Computed values

compound, space group, case, functional, remark, result
Ca2Sb2S5, P21/c, (101) surface, r2SCAN+rVV10, perhaps lowered by a distortion, surface energy γ 0.52 J m⁻²
monoclinic Ba2GeS4, P21/m, -, DD-r2SCANH with spin-orbit coupling, -, computed band gap E_g 4.25 eV
orthorhombic GdTeI, Pmmn, -, r²SCAN, -, ρ_calc 5.53 g/cm³; ΔE vs. competing phases 1 meV atom⁻¹; cohesion energy 4.16 eV/atom
orthorhombic calcium tin selenide Ca2SnSe4, Cmmm, -, HSEsol, -, atomic volume 27.9 A^3/atom
clinopyroxene CaZnGe2O6, C2/c, -, "G0W0@r2SCAN, before the exciton", -, computed G₀W₀ quasiparticle gap (excitonic effects neglected) 5.39 eV
alpha-MnMoO4, -, -, r2SCAN+U, -, OH* binding free energy ΔG_OH 1.34 eV; OER overpotential 0.87 V; reaction free energy of the OH* → O* step 2.10 eV; distance of the descriptor ΔG(*O) − ΔG(*OH) from 1.6 eV 0.50 eV
HfAgGa, P-6m2, -, r²SCAN, -, ρ_calc 11.06 g/cm³; ΔE vs. competing phases 139 meV atom⁻¹; cohesion energy 4.29 eV/atom; density of states at the Fermi level 0.47 per eV per atom
monoclinic MgGa2Te2Se2, C2, -, r2SCAN+rVV10, -, incompressibility 36 GPa
triclinic yttrium palladium aluminum oxide Y16PdAl15O48, P-1, -, PBEsol, -, ρ_calc 5.47 g/cm³; ΔE vs. competing phases 20 meV atom⁻¹
HgGeS, Pmmn, (012) surface, r2SCAN+rVV10, -, surface energy γ 0.30 J m⁻²
tetragonal thallium mercury tin selenide Tl2HgSnSe4, I-42m, -, HSE06, -, valence-band N_v*K* at the HSE06 level 1.3; hole mass m_h along the lowest-mass direction with the HSE06 hybrid functional 0.35 m_0; largest principal hole effective mass (HSE06) 1.36 m_0; HSE06 minimum direct VB1–VB2 splitting near the VBM 1.00 eV; assured N_v*K* for holes (HSE06) 1.3; assured hole density-of-states effective mass (HSE06) 0.54 m_0
BaBiHf7O16, P1, -, r²SCAN, -, shear modulus μ 81 GPa; modulus of elasticity 212 GPa
orthorhombic Fr3As2Cl9, Pnma, -, r2SCAN+rVV10, without LO-TO splitting, highest optical phonon frequency at Γ 323 cm^-1
monoclinic Ag2HgSiTe2Se2, C2, -, HSE06+D3, -, computed lowest direct bandgap 1.07 eV; computed band gap including spin-orbit coupling 0.91 eV; ρ_calc 6.63 g/cm³; ΔE vs. competing phases 75 meV atom⁻¹
tetragonal CuGa3As2Se2, P-4m2, -, HSE06, -, computed lowest direct bandgap 0.97 eV; computed band gap including spin-orbit coupling 0.89 eV
tetragonal magnesium mercury selenide MgHgSe2, I-42d, "point defect V_Hg^{×}, in the mercury-rich limit", r2SCAN+rVV10, -, formation energy 2.80 eV